Simulation summary

A surface Mo atom (bonded to H and 10 Mo; level with the adsorbate-free surface's top heavy atom; one of 4 alike) beside reacted SiH3(NMe2) (split into C2H6NSi (on Mo) and 3 × H (on Mo)) on clean Mo(110) (adsorbed at a surface density of 0.89 × 10¹⁴ per cm²) was studied in RPBE ΔSCF on r2SCAN+rVV10 geometries (remark: its lab check passed, but had no case like this; other products may be lower), where its Mo 3d5/2 binding energy (referenced to the Fermi level, calibrated to one measured line) equals 227.71 eV and its Mo 3d5/2 core-level shift with respect to the substrate line equals -0.19 eV.